DFT results

m-HfO₂ (-101) slab in vacuum (P21/c, 8 cation layers), -1.5% equibiaxial strain, adsorbate-free / r2SCAN+rVV10 (remark: not checked against measurements) / ECN of cation layer 1 from each surface, averaged over the two sides 5.2 / ECN of cation layer 2 from each surface, averaged over the two sides 6.9 / ECN of cation layer 3 from each surface, averaged over the two sides 6.7 / ECN of cation layer 4 from each surface, averaged over the two sides 6.8
unsupported 3-cation-layer (100) slab cleaved from ferroelectric o-ZrO₂ (Pca21), polar axis [001], no adsorbates / r2SCAN+rVV10 (remark: not checked against measurements; the film left that phase as it relaxed, and what it became depends on the search) / ECN of cation layer 1 from each surface, averaged over the two sides 4.5 / ECN of cation layer 2 from each surface, averaged over the two sides 5.1